## BeS(110) on top of RbHoO2(10-14), fit 3
r2SCAN+rVV10 results
work of separation: 1.01 J/m²
shortest distance across: 1.48 Å
interface dipole: 2.63 eV

## Al(110) on top of Nb4O5(100)
r2SCAN+rVV10 results
work of separation: 2.81 J/m²
shortest distance across: 1.79 Å
contact potential: -0.251 eV

## Zn(0001)/YAlO3(100) (orthorhombic perovskite type) interface
r2SCAN+rVV10 results
remark: this method failed a lab check: a work of adhesion's change between two substrates
work of separation: 0.780 J/m²
work of adhesion (at most twice the metal's surface energy): 0.776 J/m²
contact angle: 69.9 degrees

## NbSe2(0001) on top of NiGe(001)
r2SCAN+rVV10 results
work of separation: 1.26 J/m²
shortest distance across: 2.42 Å
contact potential: 1.16 eV

## SiSe2(100) on top of SnO2(101)
r2SCAN+rVV10 results
work of separation: 0.308 J/m²
shortest distance across: 2.89 Å
interface dipole: -1.15 eV

## LaSe(100) on top of rhombohedral BaTiO3(11-20)
r2SCAN+rVV10 results
remark: this method failed a lab check: work of separation
work of separation: 1.36 J/m²

## SrTl(110) on top of BaZrN2(001)
r2SCAN+rVV10 results
remark: this method failed a lab check: work of separation
work of separation: 0.647 J/m²

## Zr(10-11) on top of PbSe(100), fit 3
r2SCAN+rVV10 results
remark: this method failed a lab check: work of separation
work of separation: 2.64 J/m²

## PtCoO2(0001) on top of NdPt2(111)
r2SCAN+rVV10 results
work of separation: 5.05 J/m²
shortest distance across: 2.57 Å
contact potential: 1.87 eV

## Mg(10-10) on top of Cr5B3(112)
r2SCAN+rVV10 results
work of separation: 2.90 J/m²
shortest distance across: 2.38 Å
contact potential: -1.30 eV

## V(110) on top of rhombohedral Ga2O3(0001)
r2SCAN+rVV10 results
remark: this method failed a lab check: work of separation
work of separation: 2.36 J/m²

## MgB4(100) on top of GaBO3(10-14)
r2SCAN+rVV10 results
work of separation: 1.08 J/m²
shortest distance across: 1.96 Å
interface dipole: -0.789 eV

## tetragonal ZrO2(001) on top of Ca2V2O7(101)
r2SCAN+rVV10 results
work of separation: 0.870 J/m²
shortest distance across: 2.10 Å
interface dipole: 1.82 eV

## TaRu(101) on top of rhombohedral LaAlO3(11-20)
r2SCAN+rVV10 results
remark: this method failed a lab check: work of separation
work of separation: 2.68 J/m²

## SrO2(001) on top of ZnGa2S4(100)
r2SCAN+rVV10 results
work of separation: 0.200 J/m²
shortest distance across: 2.88 Å
interface dipole: -0.125 eV

## LiRhO2(10-14) on top of CuRhO2(01-12)
r2SCAN+rVV10 results
work of separation: 2.53 J/m²
shortest distance across: 1.99 Å
interface dipole: -0.500 eV